DFT results

NiCdZn (Imma) was studied in r²SCAN+rVV10, where its shear modulus μ equals 53 GPa and its Young's modulus equals 139 GPa.